DFT-r2SCAN run on non-crystalline InGaZnO4, O atom (bonded to 2 In and 1 Ga; 3.53 Å from the defect) at interstitial H (charge -1; as a hydroxyl; nearest metals Ga at 2.6 Å, Zn at 2.6 Å, Zn at 2.8 Å, In at 2.9 Å and In at 3.1 Å) (remark: such values missed their lab check; a learned potential made the glass; metals trap two of the electrons, and in HSE06 such forms are almost never as stable as charge +1) finished: ¹⁷O quadrupolar coupling constant C_Q = 5.52 MHz, asymmetry ηQ of the quadrupole coupling tensor = 0.26